DFT results

Compound  Space group  System  Functional  Defect formation enthalpy ΔH_f [eV]
Cd7HgS7Se  R3m  neutral Se-on-S antisite (site 6 of 7), 48-atom cell, from the pure elements  PET-MAD-S 1.6 (machine-learned potential)  0.15